CuZnO2 (P3m1) was studied in DFT-PBEsol (remark: doubtful), where its formation energy equals -0.94 eV per atom. Within AM05, the Ru-Pt-Ag-Al compound RuPtAgAl (F$\bar{4}$3m) is found to have a formation energy of -0.14 eV per atom.